First-principles data

1. C14 Laves phase NbFe2 (P6_3/mmc, #194): r2SCAN meta-GGA reflectance dip wavelength 390 nm, R_min at the reflectivity dip 51 %
2. NiPdZn2 (Fm-3m, #225): r2SCAN meta-GGA reflectance dip wavelength 610 nm, R_min at the reflectivity dip 48 %
3. Mg2AgSn (P2_1/m, #11): r2SCAN meta-GGA reflectance dip wavelength 540 nm, R_min at the reflectivity dip 61 %
4. Mg3AgIn (Pm-3m, #221): r2SCAN meta-GGA reflectance dip wavelength 630 nm, R_min at the reflectivity dip 78 %